Simulation summary

crystal; case; method; remark; transition level above valence band of In0.5Ga0.5As (+1/0) [eV]; transition level above valence band of In0.5Ga0.5As (0/-1) [eV]
Ga vacancy near the Al₂O₃/In₀.₅Ga₀.₅As(110) interface; 5.0 Å into the In₀.₅Ga₀.₅As from interface 1, the upper (110) face of In₀.₅Ga₀.₅As against Al₂O₃, site bonded to 4 As; r2SCAN meta-GGA; "one site in one model; one charge is only metastable; the defect moves or rebonds away from this site; not converged with the cell's size; the same calculation in HSE06 missed its lab check"; 0.43; 0.33